DFT-r2SCAN gives Au$_4$PdBa$_8$ [R-3m, rhombohedral] a states at Fermi level with spin-orbit coupling of 0.69 per eV per atom.
r2SCAN+rVV10 predicts that Ba2Au2AsP [P-6m2] has a states at Fermi level with spin-orbit coupling of 0.06 per eV per atom.
DFT-r2SCAN gives CuLaSbO [P4/nmm, tetragonal] a states at Fermi level with spin-orbit coupling of 0.33 per eV per atom.
DFT-r2SCAN predicts that Pd$_{15}$CrSb$_4$ [P4/mmm, tetragonal] has a states at Fermi level with spin-orbit coupling of 0.42 per eV per atom.
DFT-r2SCAN gives BaIrSnGe2 [I4mm] a states at Fermi level with spin-orbit coupling of 0.34 per eV per atom.
DFT-r2SCAN gives Pt$_4$Sr$_2$GeAs$_3$ [P-4m2, tetragonal] a states at Fermi level with spin-orbit coupling of 0.51 per eV per atom.
DFT-r2SCAN predicts that TlAg$_6$O$_{11}$N [Fmm2, orthorhombic] has a states at Fermi level with spin-orbit coupling of 0.41 per eV per atom.
DFT-r2SCAN gives NiPt2Zn [P4/mmm] a states at Fermi level with spin-orbit coupling of 0.54 per eV per atom and a cohesive energy with spin-orbit coupling of 4.43 eV/atom.